{"compound": "ZrTaCN", "space_group": "R3m, #160", "system": "+4.5% biaxial strain in the (0001) plane, other dimensions held", "method": "PET-OMat-S (machine-learned potential)", "energy relative to the unstrained structure [meV atom⁻¹]": 84.12, "mean biaxial stress (tension positive) [GPa]": 23.16}